When an O atom (bonded to 2 In and 2 Zn; 2.59 Å from the defect) at an O vacancy with one H 3.4 Å away (charge -1; as H on metal; the missing O was bonded to 4 Zn; the metals nearest to the vacant site are In at 1.8 Å, Zn at 1.9 Å, Zn at 1.9 Å, Zn at 2.7 Å and Zn at 3.1 Å) in amorphous oxide of In and Zn in the atomic ratio 1:3 is calculated with HSE06 on r2SCAN geometries (remark: such values missed their lab check; a learned potential made the glass; it may ionize in a larger cell; metals trap two of the electrons, and in HSE06 such forms are almost never as stable as charge +1; the sign means little, as η is near 1), the quadrupole coupling C_Q of ¹⁷O is -2.86 MHz.
When an O atom (bonded to 3 Ga; 2.95 Å from the defect) at interstitial H (charge -1; as a hydroxyl; nearest metals Ga at 2.4 Å, Ga at 2.6 Å, In at 2.7 Å, Ga at 2.9 Å and In at 2.9 Å) in amorphous In-Ga oxide (In:Ga = 1:2) is calculated with HSE06 on r2SCAN geometries (remark: such values missed their lab check; a learned potential made the glass; metals trap two of the electrons, and in HSE06 such forms are almost never as stable as charge +1; includes a lasting rearrangement of the glass), the quadrupole coupling C_Q of ¹⁷O is 5.36 MHz.
When an O atom (bonded to 2 In and 2 Zn; 3.47 Å from the defect) at an O vacancy (charge 0; the missing O was bonded to 5 Zn; nearest metals Zn at 1.7 Å, Zn at 1.8 Å, Zn at 2.0 Å, Zn at 2.1 Å and Zn at 2.5 Å) in amorphous oxide of In and Zn in the atomic ratio 1:2 is calculated with LAK on r2SCAN geometries (remark: such values missed their lab check; a learned potential made the glass; it may ionize in a larger cell), the quadrupole coupling C_Q of ¹⁷O is -3.30 MHz.
When an O atom (bonded to 2 In and 1 Ga; 2.74 Å from the defect) at an O vacancy with one H 2.1 Å away (charge -1; as H on metal; the missing O was bonded to 3 In and 1 Zn; the metals nearest to the vacant site are In at 1.6 Å, In at 1.8 Å, Zn at 2.4 Å, In at 2.8 Å and In at 3.5 Å) in amorphous 10:1:1 indium-gallium-zinc oxide is calculated with HSE06 on r2SCAN geometries (remark: such values missed their lab check; a learned potential made the glass; it may ionize in a larger cell; metals trap two of the electrons, and in HSE06 such forms are almost never as stable as charge +1), the quadrupole coupling C_Q of ¹⁷O is 3.85 MHz.
We ran DFT-r2SCAN on an O atom (bonded to 3 In and 1 Zn; 3.27 Å from the defect) at interstitial H (charge -1; as a hydroxyl; nearest metals In at 2.6 Å, Zn at 2.8 Å, In at 2.8 Å, In at 2.9 Å and In at 3.0 Å) in amorphous 3:1:1 indium-gallium-zinc oxide (remark: such values missed their lab check; a learned potential made the glass; it may ionize in a larger cell; metals trap two of the electrons, and in HSE06 such forms are almost never as stable as charge +1; includes a lasting rearrangement of the glass) and found that its quadrupole coupling C_Q of ¹⁷O is -2.11 MHz and its field-gradient asymmetry η is 0.38.
We ran DFT-r2SCAN on an O atom (bonded to 3 In and 1 Ga; to 2 In and 1 Ga without the defect; 2.97 Å from the defect) at interstitial H (charge -1; as a hydroxyl; nearest metals Ga at 2.6 Å, In at 2.7 Å, In at 2.9 Å, In at 2.9 Å and Ga at 2.9 Å) in amorphous oxide of In and Ga in the atomic ratio 1:1 (remark: such values missed their lab check; a learned potential made the glass; metals trap two of the electrons, and in HSE06 such forms are almost never as stable as charge +1) and found that its quadrupole coupling C_Q of ¹⁷O is 2.30 MHz and its field-gradient asymmetry η is 0.78.
We ran LAK on r2SCAN geometries on an O atom (bonded to 2 In, 1 Ga and 1 Zn; to 1 In, 1 Ga and 1 Zn without the defect; 2.74 Å from the defect) at interstitial H (charge -1; as H on metal; nearest metals In at 1.8 Å, In at 2.2 Å, Zn at 2.8 Å, In at 3.2 Å and Ga at 3.4 Å) in amorphous 3:2:1 indium-gallium-zinc oxide (remark: such values missed their lab check; a learned potential made the glass; usually not the lowest form at this charge) and found that its quadrupole coupling C_Q of ¹⁷O is -4.41 MHz.
When an O atom (bonded to 3 Ga; 2.99 Å from the defect) at an O vacancy (charge 0; the missing O was bonded to 2 Ga and 1 Zn; nearest metals Zn at 1.3 Å, Ga at 1.6 Å, Ga at 2.8 Å, Ga at 3.2 Å and Ga at 3.5 Å) in amorphous oxide of Ga and Zn in the atomic ratio 2:1 is calculated with HSE06 on r2SCAN geometries (remark: such values missed their lab check; a learned potential made the glass; includes a lasting rearrangement of the glass), the quadrupole coupling C_Q of ¹⁷O is 5.40 MHz.
We ran LAK on r2SCAN geometries on an O atom (bonded to 4 Zn; 2.97 Å from the defect) at an O vacancy holding one H (charge +1; as H on metal; the missing O was bonded to 1 Ga and 3 Zn; nearest metals Zn at 1.7 Å, Zn at 2.1 Å, Zn at 2.2 Å, Ga at 3.0 Å and Zn at 3.4 Å) in amorphous oxide of Ga and Zn in the atomic ratio 1:5 (remark: such values missed their lab check; a learned potential made the glass) and found that its quadrupole coupling C_Q of ¹⁷O is -1.30 MHz.
When an O atom (bonded to 3 In and 1 Zn; 3.29 Å from the defect) at an O vacancy (charge 0; the missing O was bonded to 3 In; nearest metals In at 1.8 Å, In at 1.9 Å, In at 2.2 Å, Zn at 3.4 Å and Zn at 3.5 Å) in amorphous In-Zn oxide (In:Zn = 5:1) is calculated with LAK on r2SCAN geometries (remark: such values missed their lab check; a learned potential made the glass; it may ionize in a larger cell; includes a lasting rearrangement of the glass), the quadrupole coupling C_Q of ¹⁷O is -3.09 MHz.
We ran LAK on r2SCAN geometries on an O atom (bonded to 1 In and 2 Ga; 3.03 Å from the defect) at an O vacancy (charge 0; the missing O was bonded to 1 In and 2 Ga; nearest metals Ga at 1.5 Å, Ga at 1.7 Å, In at 2.2 Å, Ga at 3.5 Å and Ga at 3.6 Å) in amorphous oxide of In and Ga in the atomic ratio 1:5 (remark: such values missed their lab check; a learned potential made the glass) and found that its quadrupole coupling C_Q of ¹⁷O is 4.24 MHz.
We ran DFT-r2SCAN on an O atom (bonded to 1 In, 1 Ga and 1 Zn; to 1 In, 2 Ga and 1 Zn without the defect; 3.81 Å from the defect) at interstitial H (charge -1; as a hydroxyl; nearest metals Ga at 2.5 Å, Ga at 2.6 Å, In at 2.8 Å, Ga at 2.8 Å and Ga at 3.6 Å) in amorphous 1:4:1 indium-gallium-zinc oxide (remark: such values missed their lab check; a learned potential made the glass; metals trap two of the electrons, and in HSE06 such forms are almost never as stable as charge +1; the sign means little, as η is near 1) and found that its quadrupole coupling C_Q of ¹⁷O is -4.60 MHz and its field-gradient asymmetry η is 0.93.
We ran HSE06 on r2SCAN geometries on an O atom (bonded to 3 In and 1 Ga; 3.63 Å from the defect) at interstitial H (charge +1; as a hydroxyl; nearest metals Ga at 2.5 Å, In at 2.7 Å, Zn at 2.7 Å, Zn at 2.7 Å and Zn at 2.9 Å) in amorphous In-Ga-Zn oxide (In:Ga:Zn = 1:1:2) (remark: such values missed their lab check; a learned potential made the glass) and found that its quadrupole coupling C_Q of ¹⁷O is -2.74 MHz.
When an O atom (bonded to 2 In and 1 Ga; 3.75 Å from the defect) at an O vacancy (charge +2; the missing O was bonded to 3 In and 1 Ga; nearest metals In at 1.9 Å, In at 2.2 Å, Ga at 2.4 Å, In at 2.6 Å and In at 3.3 Å) in amorphous oxide of In and Ga in the atomic ratio 3:1 is calculated with DFT-r2SCAN (remark: such values missed their lab check; a learned potential made the glass), the quadrupole coupling C_Q of ¹⁷O is 4.48 MHz and the field-gradient asymmetry η is 0.20.
When an O atom (bonded to 1 In and 2 Ga; 3.41 Å from the defect) at interstitial H (charge +1; as a hydroxyl; nearest metals Ga at 2.4 Å, In at 2.6 Å, Ga at 2.8 Å, Ga at 2.9 Å and In at 3.0 Å) in amorphous oxide of In and Ga in the atomic ratio 2:1 is calculated with LAK on r2SCAN geometries (remark: such values missed their lab check; a learned potential made the glass), the quadrupole coupling C_Q of ¹⁷O is 4.78 MHz.
When an O atom (bonded to 2 Ga and 1 Zn; 3.08 Å from the defect) at an O vacancy holding one H (charge -1; as H on metal; the missing O was bonded to 1 In and 2 Ga; nearest metals Ga at 1.6 Å, In at 1.7 Å, Ga at 2.1 Å, In at 3.5 Å and In at 3.6 Å) in amorphous In-Ga-Zn oxide (In:Ga:Zn = 4:1:1) is calculated with LAK on r2SCAN geometries (remark: such values missed their lab check; a learned potential made the glass; it may ionize in a larger cell; metals trap two of the electrons, and in HSE06 such forms are almost never as stable as charge +1), the quadrupole coupling C_Q of ¹⁷O is 4.73 MHz.